Computed values

(110) tetragonal FePd2Zn surface (P4/mmm, #123), 5.9 Å thin film by PBEsol -> net magnetization 0.88 μB per atom
hexagonal Co4PdNi (P-6m2, #187) by r2SCAN -> net magnetization 1.40 μB per atom
K2NiO2 (I4/mmm), (110) surface, 5.5 Å film by HSE06 -> net magnetization 0.40 μB per atom
(110) cubic MnRhSb surface (F-43m, #216), 6.4 Å thin film by vdW-DF2 -> net magnetization 1.29 μB per atom